Simulation summary

When monoclinic NaLiCdSnS₄ in Pc is calculated with HSE06+D3, the calculated minimum direct band gap is 3.05 eV, the calculated E_g (with SOC) is 3.04 eV, the density ρ is 3.43 g cm⁻³ and the E_hull (compound itself excluded from the hull) is 46 meV per atom. When monoclinic BiV₃O₉ in C2/m is calculated with DFT (r2SCAN), the magnetic moment per atom is 0.00 μ_B/atom. When Cs2RbMg2Cl7 in I4/mmm is calculated with hybrid DFT (HSE06), the calculated band gap is 6.11 eV. When tetragonal Tl₄TiO₄ in I-4 is calculated with DFT (r2SCAN), the r2SCAN-calculated ε_inf is 6.56. When tetragonal ZrTi₂Co₃ in P4/mmm is calculated with DFT (r2SCAN), the enthalpy of formation is -0.36 eV/atom. We ran hybrid DFT (HSE06) on tetragonal Ra₂SnO₄ in I4/mmm and found that its average volume per atom is 17.3 A^3/atom. We ran hybrid DFT (HSE06) on monoclinic Ag₂CdSnS₄ in Pm and found that its calculated minimum direct band gap is 0.42 eV. When a (011)-oriented surface of orthorhombic platinum monogermanide (slab: large) is calculated with DFT (r2SCAN), the H adsorption energy (r2SCAN) is -0.25 eV, the CO adsorption energy (r2SCAN) is -0.68 eV and the E_ads(H) − E_ads(CO) (r²SCAN) is 0.44 eV. When rhombohedral SrPdF₆ in R-3 is calculated with DFT (r2SCAN), the enthalpy of formation is -2.55 eV/atom. When monoclinic MgAlGeN₃ in Cc is calculated with DFT (r2SCAN), the average volume per atom is 11.3 A^3/atom. We ran r²SCAN+U on monoclinic Ti₅O₆ in Cm and found that its largest site-resolved magnetic moment is 1.02 μB and its saturation magnetisation μ_0M_s is 0.00 T. We ran DFT (r2SCAN) on rhombohedral BaMg₂(AsO₄)₂ in R-3 and found that its average volume per atom is 13.0 A^3/atom. When monoclinic Sr₃CaTa₂O₉ in P2₁/c is calculated with DFT (r2SCAN), the average volume per atom is 13.7 A^3/atom. When Pd3Sn2Ge in P21/c is calculated with DFT (r2SCAN), the enthalpy of formation is -0.45 eV/atom. We ran DFT (r2SCAN) on hexagonal Nb₅ZnGa₃ in P6₃/mcm and found that its bulk modulus B is 171 GPa. When the (001) surface of VGeSi in P4/nmm (slab: large) is calculated with DFT (r2SCAN), the H adsorption energy (r2SCAN) is -0.26 eV, the Cl adsorption energy (r2SCAN) is -1.06 eV and the r²SCAN adsorption energy difference ΔE_H* − ΔE_Cl* is 0.80 eV. We ran hybrid DFT (HSE06) on MgSiN2 in R-3m and found that its calculated band gap is 5.79 eV. In experiments on MgSiN2 (Pna21), the band gap is 5.6 eV (X-ray emission and absorption). We ran DFT (r2SCAN) on tetragonal LiMg₉Zr₁₀N₂₀ in I-4 and found that its magnetic moment per atom is 0.00 μ_B/atom. When rhombohedral Ti₃Nb₂Ru₂ in R-3m is calculated with DFT (r2SCAN), the bulk modulus B is 190 GPa. When a (113)-oriented surface of tetragonal Cu₆GaGe in P4/mmm is calculated with DFT (r2SCAN), the WF is 4.74 eV. When Sc4Zr9S24 in C2/m is calculated with DFT (r2SCAN), the enthalpy of formation is -1.88 eV/atom. When tetragonal WBeSi₁₀C₁₂ in P-42m is calculated with DFT (r2SCAN), the calculated band gap is 1.80 eV. We ran r²SCAN+rVV10 on Bi12MoSb11Te36 in P1 and found that its enthalpy of formation is -0.19 eV/atom. When rhombohedral CaZr₁₂C₈O₈ in R-3m is calculated with DFT (r2SCAN), the magnetic moment per atom is 0.00 μ_B/atom.